Within LDA, tetragonal (P42/nmc) HfO2 with uncompensated vacancies on 3.12% of the O sites (clamped to the polar phase's (001) plane at -2% biaxial strain, in its own lowest orientation, Hf32O62 cell) (remark: the same calculation in r2SCAN+rVV10 missed its lab check) is found to have a total energy difference with respect to the Pca2_1 ferroelectric film of 53.7 meV per formula unit.

Within HSE06 on r2SCAN+rVV10 geometries, tetragonal (P42/nmc) ZrO2 with La on 6.25% of the cation sites and compensating vacancies on 1.56% of the O sites (clamped to the polar phase's (111) plane at +1% biaxial strain, in its own lowest orientation, one quasi-random Zr30La2O63 cell) (remark: the same calculation in r2SCAN+rVV10 missed its lab check) is found to have a total energy difference with respect to the Pca2_1 ferroelectric film of 3.2 meV per formula unit.

antipolar orthorhombic (Pbca) HfO2 with Al on 12.5% of the cation sites and compensating vacancies on 3.12% of the O sites (clamped to the polar phase's (001) plane at -2% biaxial strain, in its own lowest orientation, one quasi-random Hf28Al4O62 cell) was studied in HSE06 on r2SCAN+rVV10 geometries (remark: not checked against measurements; a more distorted form of the stress-free polar phase is lower), where its total energy difference with respect to the Pca2_1 ferroelectric film equals -16.3 meV per formula unit.

Within PBEsol, Sn-doped tetragonal HfO$_{2}$ (P42/nmc) with 6.25% of the cation sites substituted (lattice-matched to the polar phase's (111) plane under -2% biaxial strain, own minimum-energy orientation, cation disorder from a single Hf$_{30}$Sn$_{2}$O$_{64}$ SQS) (remark: the same calculation in r2SCAN+rVV10 missed its lab check; the tetragonal cell is distorted, and is tetragonal only on average) is found to have a total energy difference with respect to the Pca2_1 ferroelectric film of 21.6 meV per formula unit.

Within PBEsol, Hf$_{0.5}$Zr$_{0.5}$O$_{2}$, polar orthorhombic Pca21 structure, O sublattice 1.56% vacant with no charge compensation (lattice-matched to the polar phase's (111) plane under 0% biaxial strain, own minimum-energy orientation, cation disorder from a single Hf$_{16}$Zr$_{16}$O$_{63}$ SQS) (remark: not checked against measurements) is found to have a total energy difference with respect to the Pca2_1 ferroelectric film of 0.0 meV per formula unit.

Within PBEsol, Ba:Hf$_{0.5}$Zr$_{0.5}$O$_{2}$ in the antipolar Pbca phase, 6.25 cation% Ba, with compensating V_O on 3.12% of O sites (lattice-matched to the polar phase's (111) plane under 0% biaxial strain, own minimum-energy orientation, cation disorder from a single Hf$_{15}$Zr$_{15}$Ba$_{2}$O$_{62}$ SQS) (remark: not checked against measurements) is found to have a total energy difference with respect to the Pca2_1 ferroelectric film of -21.9 meV per formula unit.

La:HfO$_{2}$ in the antipolar Pbca phase, 6.25 cation% La, with compensating V_O on 1.56% of O sites (lattice-matched to the polar phase's (001) plane under -1% biaxial strain, own minimum-energy orientation, cation disorder from a single Hf$_{30}$La$_{2}$O$_{63}$ SQS) was studied in r2SCAN (remark: not checked against measurements), where its total energy difference with respect to the Pca2_1 ferroelectric film equals -13.3 meV per formula unit.

Er-substituted polar orthorhombic HfO$_{2}$ with Er on 6.25% of cation sites and 1.56% of the O sites vacant to compensate it (lattice-matched to the polar phase's (111) plane under +2% biaxial strain, own minimum-energy orientation, cation disorder from a single Hf$_{30}$Er$_{2}$O$_{63}$ SQS) was studied in r2SCAN+rVV10 (remark: not checked against measurements), where its total energy difference with respect to the Pca2_1 ferroelectric film equals 0.0 meV per formula unit.

Within LDA, anion-doped polar o-Hf$_{0.5}$Zr$_{0.5}$O$_{2}$ with 3.12% of the anion sites occupied by N and 1.56% of the O sites vacant as charge compensation (lattice-matched to the polar phase's (111) plane under 0% biaxial strain, own minimum-energy orientation, cation disorder from a single Hf$_{16}$Zr$_{16}$O$_{61}$N$_{2}$ SQS) (remark: not checked against measurements) is found to have a total energy difference with respect to the Pca2_1 ferroelectric film of 0.0 meV per formula unit.

P42/nmc-phase Hf$_{0.5}$Zr$_{0.5}$O$_{2}$ whose cation sites are 3.12% Zn and whose O sites are 1.56% vacant, the vacancies compensating the dopant (lattice-matched to the polar phase's (001) plane under +2% biaxial strain, own minimum-energy orientation, cation disorder from a single Zr$_{16}$Hf$_{15}$ZnO$_{63}$ SQS) was studied in r2SCAN+rVV10 (remark: this method missed its lab check; the tetragonal cell is distorted, and is tetragonal only on average), where its total energy difference with respect to the Pca2_1 ferroelectric film equals 36.7 meV per formula unit.

Within r2SCAN, O-deficient, Nd-doped monoclinic ZrO$_{2}$ (P21/c), 6.25% of cation sites holding Nd and 1.56% of O sites empty for charge neutrality (lattice-matched to the polar phase's (111) plane under 0% biaxial strain, own minimum-energy orientation, cation disorder from a single Zr$_{30}$Nd$_{2}$O$_{63}$ SQS) (remark: not checked against measurements) is found to have a total energy difference with respect to the Pca2_1 ferroelectric film of 60.9 meV per formula unit.

ZrO$_{2}$ in the tetragonal P42/nmc phase (pinned to the (011) surface mesh of the polar phase at -2% biaxial strain, own lowest-energy film orientation) was studied in PBEsol (remark: the same calculation in r2SCAN+rVV10 missed its lab check), where its total energy difference with respect to the Pca2_1 ferroelectric film equals 9.6 meV per formula unit.

Within HSE06 on r2SCAN+rVV10 geometries, Sr:Hf$_{0.5}$Zr$_{0.5}$O$_{2}$ in the antipolar Pbca phase, 3.12 cation% Sr, with compensating V_O on 1.56% of O sites (lattice-matched to the polar phase's (001) plane under +1% biaxial strain, own minimum-energy orientation, cation disorder from a single Zr$_{16}$Hf$_{15}$SrO$_{63}$ SQS) (remark: not checked against measurements) is found to have a total energy difference with respect to the Pca2_1 ferroelectric film of -13.6 meV per formula unit.

La-substituted polar orthorhombic ZrO$_{2}$ with La on 12.5% of cation sites and 3.12% of the O sites vacant to compensate it (lattice-matched to the polar phase's (001) plane under +2% biaxial strain, own minimum-energy orientation, cation disorder from a single Zr$_{28}$La$_{4}$O$_{62}$ SQS) was studied in r2SCAN (remark: not checked against measurements; the polar phase is strongly distorted; the best-oriented polar phase is strongly distorted), where its total energy difference with respect to the Pca2_1 ferroelectric film equals -15.8 meV per formula unit.

Within LDA, monoclinic ZrO$_{2}$, space group P21/c, with Ce substituted on 12.5% of the cation sublattice (lattice-matched to the polar phase's (001) plane under -2% biaxial strain, own minimum-energy orientation, cation disorder from a single Zr$_{28}$Ce$_{4}$O$_{64}$ SQS) (remark: not checked against measurements; the monoclinic phase is strongly distorted) is found to have a total energy difference with respect to the Pca2_1 ferroelectric film of -4.9 meV per formula unit.

Within HSE06 on r2SCAN+rVV10 geometries, Ce-doped tetragonal Hf$_{0.5}$Zr$_{0.5}$O$_{2}$ (P42/nmc) with 12.5% of the cation sites substituted (lattice-matched to the polar phase's (001) plane under 0% biaxial strain, own minimum-energy orientation, cation disorder from a single Hf$_{14}$Zr$_{14}$Ce$_{4}$O$_{64}$ SQS) (remark: the same calculation in r2SCAN+rVV10 missed its lab check) is found to have a total energy difference with respect to the Pca2_1 ferroelectric film of 38.3 meV per formula unit.